formula, symmetry, method, result
Sc2IrCuIn4, Amm2, r²SCAN, per-atom electron population of the occupied In(5s) states 1.1; occupied In 5s band center relative to the Fermi level -6.22 eV; per-atom electron population of the occupied In(5p) states 2.4; occupied In 5p band center relative to the Fermi level -3.22 eV
cubic intermetallic SrHg, Pm-3m, r²SCAN, real part of the dielectric function at 633 nm -9.6; imaginary relative permittivity (2nk) at 633 nm 7.3
trigonal potassium lead aluminum chloride (KPbAlCl6), P312, r²SCAN+rVV10 shifted to the HSE06 gap, ordinary refractive index at 589 nm 1.84; refractive index along the c axis at 589 nm 1.76
cubic palladium thallium hydride (Pd3TlH), Pm-3m, r²SCAN, imaginary part of the interband dielectric function at 0.5 eV 0.04; imaginary part of the interband dielectric function at 0.75 eV 1.6; imaginary part of the interband dielectric function at 1 eV 7.3; imaginary part of the interband dielectric function at 1.25 eV 24; imaginary part of the interband dielectric function at 1.5 eV 61; imaginary part of the interband dielectric function at 2 eV 35
hexagonal intermetallic CaNi2Ir3, P6/mmm, r²SCAN, plasma frequency ωp 4.89 eV; square root of the mean-square Fermi velocity 4.02 ×10⁵ m/s; figure of merit ρ0λ 9.12 ×10⁻¹⁶ Ω m²; smallest principal plasma frequency 4.05 eV; Drude plasma energy (maximum over directions) 5.26 eV; electrical resistivity times electron mean free path (ρ·λ) for transport along the best axis 8.36 ×10⁻¹⁶ Ω m²
monoclinic sodium palladium fluoride (NaPdF4), P21/c, r²SCAN, maximum sphere-projected spin moment 0.54 Bohr magnetons; average spin splitting within 1 eV below the valence band maximum 0.020 eV; average spin splitting in the lowest 1 eV of unoccupied states 0.18 eV; total energy of the lowest non-AM ordering minus that of the lowest AM ordering 0.0 meV per magnetic atom
monoclinic intermetallic Pt2Ag4Au5, C2/m, r²SCAN, shortest Pt–Pt bond length 2.78 Å; shortest Pt–Ag bond length 2.84 Å; shortest Au–Au bond length 2.85 Å; shortest Ag–Au bond length 2.86 Å; shortest Ag–Ag bond length 2.87 Å
Ca2Pt2Bi, C2/c, r²SCAN, σ_abs/V for a small spherical nanoparticle in water at λ = 400–700 nm 18 μm²/μm³; σ_abs/V for a small spherical nanoparticle in water at λ = 700–1350 nm 6.9 μm²/μm³